Formula; Case; Theory; Remark; Result
interstitial O in amorphous InGaZnO4 (cooled at 270 K/ps); at a site where it rests at charge 0 as a peroxide ion, with O bonded to In at 2.17 Å, In at 2.23 Å, In at 2.24 Å, and O bonded to Ga at 1.90 Å, In at 2.25 Å, Fermi level at the conduction band minimum, against ½O2; HSE06; "a learned potential made the glass; not checked against measurements, and a related check on crystals missed; one site in one model"; "defect formation energy, q = 0 0.98 eV; defect formation energy, q = -2 -1.15 eV"
methylated amorphous SiO2 (a model of SiOCH), with 2.8 Si-CH3 and 1.4 OH per nm², carrying the product of O-H* + Ru(cymene)(chd) → O-Ru(cymene)(chd·H)*; reaction Ru(cymene)(chd·H)* + H2 → Ru(chd·H)(H2)* + cymene (with further changes of bonds), 1.45 nm² cell; rev-vdW-DF2//r2SCAN+rVV10; "not checked against measurements; a lower path may exist; one patch of a glass that a learned potential made; the slab may have a lower form"; "Ea from the adsorbed state 1.30 eV; transition-state level, with the zero of energy at the separated reactants 1.22 eV"